Calculations on the reaction O-H* + MoCl5 → O-MoCl4* + HCl at a full inhibitor layer of acetic acid (bound by AcOH + OH* → C2H3O2* + H2O; 3.4 per nm²), less one molecule per cell, on a-SiO2 slab with 4.1 surface OH per nm² (1.45 nm² supercell, gas pressure 10 Pa) with transition-state theory on rev-vdW-DF2//r²SCAN+rVV10 (remark: not checked against measurements; one patch of a glass that a learned potential made; the slab has a lower form; with estimated vibrations) yield an Arrhenius activation energy referenced to the adsorbed state at 400 °C of 1.22 eV, a decadic logarithm of the rate coefficient in s⁻¹ for reaction out of the adsorbed state at 400 °C of 4.1, a log10(k_rev/s⁻¹) at 400 °C of 6.9 and a log10 of the probability of reaction per gas-surface collision at 400 °C of -6.7.